Q: What does rev-vdW-DF2 give for CH3C(CH)(CH3)NH2 adsorbed on Mo(110)?
A: The shortest bond from adsorbate C to surface Mo is 2.21 Å, the shortest bond from adsorbate H to surface Mo is 1.96 Å, the shortest bond from adsorbate N to surface Mo is 2.27 Å, the C-H bond length within the adsorbate is 1.17 Å, the C-C bond length within the adsorbate is 1.54 Å and the C-N bond length within the adsorbate is 1.52 Å.